Computed values

Formula  Case  Method  Remark  Net Mo growth per cycle (100 °C) [atoms/nm²]  Net Si growth per cycle (100 °C) [atoms/nm²]
thermal ALD of MoSi2 on Mo/Si-terminated tetragonal MoSi2(110) from MoCl4, then SiH3N(CH3)2  doses: 10 Pa for 2 s then 100 Pa for 10 s, with 5 s purges  a mean-field microkinetic model on r2SCAN+rVV10//rev-vdW-DF2 (worse than guessing on published processes)  this model missed its lab check; saturation is unsure, as dense layers rebuild the surface; no growth of MoSi2; that may be false, as this functional puts deposition too far uphill  0.00  0.00